First-principles data

When the reaction 13/3 AlH3(N(CH3)3)(g) + TiI4(g) → Al3Ti(s) + 4/3 AlI3(g) + 13/3 N(CH3)3(g) + 13/2 H2(g) is calculated with ωB97M-V with measured sublimation enthalpies and rev-vdW-DF2's formation energy of the solid (remark: this method missed its lab check), the reaction enthalpy at 298 K is -1.51 eV.
When the etch step (*NH)(*O)2SiF + HF(g) + H2O(g) → (*O)2SiF2···*NH2 + H2O(g) (HF adding across the Si-N back bond, with H2O as the proton's relay; NH in place of one of the site's O neighbours) on hydroxylated α-cristobalite SiO2(101) surface with a single-silanol density of 4.9 OH/nm² (1.63 nm² slab cell) is calculated with transition-state theory on HSE06-D3(BJ)//r²SCAN+rVV10 (remark: r2SCAN+rVV10 missed its lab check on barriers), the log10 k_ads→TS (s⁻¹) at 25 °C, adsorbed state as reactant is -5.4, the log10 k_ads→TS (s⁻¹) at 250 °C, adsorbed state as reactant is 1.8 and the log10 k_ads→TS (s⁻¹) at 600 °C, adsorbed state as reactant is 5.6.
When Au_i in 3C-CSi [F-43m] (defect charge +1, carrier-phonon scattering not included) is calculated with r²SCAN + T-matrix and Boltzmann transport (remark: this method missed its lab check on dopants that give free carriers; the defect's scattering is probably a little low), the κ_lat(300 K) at a defect concentration of 1×10¹⁷ cm⁻³ is 499 W/m·K, the lattice thermal conductivity (LTC) with 1 × 10^18 defects/cm^3 at T = 300 K is 469 W/m·K, the phonon thermal conductivity at 300 K and a defect density of 1 × 10¹⁹ cm⁻³ is 340 W/m·K and the lattice contribution to the thermal conductivity at 300 K with 1 × 10²⁰ defects per cm³ is 130 W/m·K.
When the reaction O-H* + MoO2Cl2 → O-MoO2Cl* + HCl at a full inhibitor layer of dichlorodimethylsilane (bound by SiMe2Cl2 + H* → SiC2H6Cl* + HCl; 3.6 per nm²) on amorphous Al2O3 surface with an OH density of 7.2 nm⁻² (in-plane cell area 1.11 nm²) is calculated with rev-vdW-DF2//r²SCAN+rVV10 (remark: not checked against measurements; one patch of a glass that a learned potential made; the slab has a lower form), the apparent activation energy relative to the separated reactants is 2.24 eV, the activation energy from the adsorbed state is 2.61 eV, the energy of the adsorbed products relative to the separated reactants is 1.99 eV and the overall energy change of reaction from isolated reactants to isolated products is 1.20 eV.
When CH3C(O)CHC(CH2)O(a) → CH3C(O)CHCCH2(a) + O(a) on IrAl(110)-Al/Ir is calculated with rev-vdW-DF2, the dTS(C-O), breaking bond is 1.79 angstrom, the magnitude of the imaginary frequency at the transition state in the rigid-slab approximation is 387 cm⁻¹, the net adsorbate charge at the transition state from Bader analysis is -2.10 e and the zero-point vibrational energy correction to the forward reaction barrier is -0.09 eV.
We ran optB88-vdW//rev-vdW-DF2 on the fragmentation of surface-bound Mo(HCl)NCl2 into surface-bound MoNCl2 and HCl on the (001) face of beta-Mo2N terminated by molybdenum and nitrogen (remark: this method puts whole depositions too far uphill; a bond is so stretched that an adsorbate may be little more than its pieces) and found that its ΔEr (each adsorbed species calculated separately) is -0.02 eV.
We ran transition-state theory on RPBE with r²SCAN+rVV10's prefactor on W adatom at a close-packed Ag(100) step (remark: the same calculation in r2SCAN+rVV10 missed its lab check on barriers; the adatom is metastable, as it's lower once it enters or rearranges the surface) and found that its step-edge diffusion hop rate per path along the lower side of the step at 25 °C is 740000 s⁻¹, its step-edge diffusion hop rate per path along the lower side of the step at 100 °C is 1.5e+07 s⁻¹, its step-edge diffusion hop rate per path along the lower side of the step at 250 °C is 4.5e+08 s⁻¹ and its step-edge diffusion hop rate per path along the lower side of the step at 400 °C is 3e+09 s⁻¹.
We ran r2SCAN on Si2Ti [Fddd] (C54, lattice parameters b < a < c, pure shear stress on (001) in the [010] direction) and found that its E_strain at shear strain γ = 21% is 209.5 meV per atom.
When the Ni_Si defect 0.4 Å beneath the Sc-terminated (010) surface of ScSi (axes c < a < b) is calculated with BEEF-vdW on rescaled rev-vdW-DF2 geometries (remark: the same calculation in rev-vdW-DF2 missed its lab check on pure metals), the substitutional incorporation energy of Ni from its ferromagnetic elemental solid, with the displaced Si placed in solid Si is 0.65 eV.
We ran r²SCAN+rVV10 on Bi_Te in α-GeTe [R3m] and found that its Bader charge on Bi for defect charge state q = -1 is -0.12 e.
When antipolar orthorhombic (Pbca) HfO2 with In on 12.5% of the cation sites and Nb on 12.5% of the cation sites (stress-free, one quasi-random Hf24In4Nb4O64 cell) is calculated with HSE06 on r²SCAN+rVV10 geometries (remark: not checked against measurements), the calculated bandgap energy (counting any defect levels) is 4.50 eV.
We ran r²SCAN+rVV10 on an unsupported MgO(100) film (NaCl structure, Fm-3m, 8 cation layers) (cell: 2×2, cell area: 35 Å², HF uptake: 4 per face per cell) (remark: not checked against measurements; it may have no barrier to the lower form; sensitive to the arrangement of H; only metastable) and found that its mean bond length of F bound to 1 cation (at the face with the higher vacuum level) is 1.85 Å, its mean Bader charge of F bound to 1 cation (at the face with the higher vacuum level) is -0.84 e, its ⟨M–F⟩ bond length of 5-coordinated F at the higher-vacuum-level termination is 2.17 angstrom, its ⟨q_Bader⟩ of F bound to 5 cations at the higher-E_vac surface is -0.91 e, its ⟨M–O⟩ bond length of 5-coordinated O at the higher-vacuum-level termination is 2.01 angstrom and its ⟨q_Bader⟩ of O bound to 5 cations at the higher-E_vac surface is -1.63 e.